crystal; symmetry; case; theory; remark; result
RuRh2; I4/mmm; (001) surface, 17.0 Å film; hybrid DFT (HSE06); doubtful: it includes the strain energy of another functional's geometry; E_surf 2.55 J m-2
MoGeO4; No. 109; (1 1 0) face, slab thickness = 4.5 Å; DFT (LDA); -; electron affinity (EA) 4.85 eV
Mn2FeAl3; P4/mmm; -; vdW-DF; -; magnetic moment 0.69 μB per atom
Hf3TiSe8; No. 1; -; SevenNet-l3i5+D3(BJ) (machine-learned potential); -; heat of formation -1.14 eV/atom
VRu2Si; No. 123; Mo_V center, 1 of 8 replaced; DFT (r2SCAN); doubtful; "density of states within about 0.4 eV of the Fermi energy 0.638 states/eV per atom; DOS spin polarization near EF 52.01 %; net magnetic moment of the simulation cell (spin only) 5.227 Bohr magnetons; maximum site-projected spin moment 1.306 Bohr magnetons"
SrPdSb; -; (11-20)-oriented slab, roughly 9 angstroms thick, using the ordered phase's crystallographic axes, outermost antimony atoms replaced by arsenic; MS-PBEl; -; density of states within about 0.2 eV of the Fermi energy 0.761 states/eV per atom
Y4ScAg5; No. 123; (1 1 0) face, slab thickness = 7.4 Å; DFT (r2SCAN); -; "avg. NN distance rNN 2.992 Å; film thickness measured between the outermost atomic centers 5.133 Å; separation of the closest pair of atoms 2.808 Å"
In5GaN6; P2; Zn substituting for In (site 2 of 3), 1 in 10; hybrid DFT (HSE06); doubtful; "net magnetic moment of the simulation cell (spin only) 0.250 Bohr magnetons; maximum site-projected spin moment 0.042 Bohr magnetons"